Simulation summary

compound	case	functional	remark	initial-state O 1s XPS shift (std. dev. over atoms) [eV]	minimum minus mean O 1s binding energy in the initial-state approximation [eV]	initial-state E<sub>B</sub>,max − ⟨E<sub>B</sub>⟩ for the O 1s level of these atoms [eV]
InGaZnO<sub>4</sub> in the amorphous state	96 O atoms, defect-free, quenched sample 1	r2SCAN	not checked against measurements; a learned potential made the glass	0.37	-0.94	0.90